Computed values

Q: What does r2SCAN+rVV10 give for S-adsorbed NiAl(110) (θ = 4.3 S/nm², initially adsorbate-free surface) (0.92 nm² supercell) (remark: from a provisional projection)?
A: The mean S-Ni ICOHP (added S bonded to 2 Al and 2 Ni) is -1.77 eV, the mean S-Ni bond order ICOBI (added S bonded to 2 Al and 2 Ni) is 0.28, the mean S-Al ICOHP (added S bonded to 2 Al and 2 Ni) is -4.06 eV and the mean S-Al bond order ICOBI (added S bonded to 2 Al and 2 Ni) is 0.59.